tetragonal MgHfZnCd [I4/mmm]; PET-OMAD-S (machine-learned potential); bulk modulus B 82 GPa
monoclinic AuSb3O6 [P2/m]; HSE06; calculated energy band gap 1.2 eV
tetragonal carbon tetrabromide [I-42m]; r2SCAN+D3(BJ) (remark: doubtful); orientationally averaged effective hole mass (harmonic average) 1.592 mₑ
tetragonal Ta4Co [I4/m]; MACE-MPA-0 (machine-learned potential); formation energy 0.0 eV atom⁻¹
Ba2Zn7Cd [P-4m2], +2% uniaxial strain along [110]; PBEsol; electronic DOS in a window of about ±0.2 eV centered on the Fermi energy 0.714 states/eV per atom; strain energy Es 0.475 meV/atom; tension-positive uniaxial stress 0.252 GPa
TiSi3C4 [Amm2]; sX-LDA (remark: doubtful); orientationally averaged effective hole mass (harmonic average) 0.715 mₑ
tetragonal IrAl8 [I4/mmm]; rev-vdW-DF2; calculated energy band gap 0.0 eV
triclinic TaV5Nb [P-1]; SOGGA11; electronic DOS in a window of about ±0.4 eV centered on the Fermi energy 1.526 states/eV per atom